Simulation summary

Q: What does r2SCAN+rVV10 give for initially bare Ag(111), after adsorbing 10.4 Br per nm² (0.86 nm² cell) (remark: a rebuilt layer, which a real surface needn't reach; from a provisional projection)?
A: The initial mean ICOHP of intact Ag–Ag backbonds, surface Ag later bonded to 2 added Br is -0.62 eV and the mean ICOHP of remaining silver–silver back bonds after the modification at surface Ag attached to 2 added Br is -0.57 eV.